Calculated properties

* TiSnS4(110) surface in Imma, 7.5 Å thick film: DFT (PBE) (remark: doubtful: it includes the strain energy of another functional's geometry) surface energy γ 0.24 J/m²
* zinc-blende NbN(110) surface in F-43m, 10.1 Å thick film: MACE-MPA-0 (machine-learned potential) surface energy γ 0.89 J/m²
* SrCu2N2(110) surface in P2/m, 5.0 Å thick film: DFT (r2SCAN) surface energy γ 0.22 J/m²
* SnSeS(110) surface in Imma, 10.6 Å thick film: DFT (r2SCAN) surface energy γ 0.33 J/m²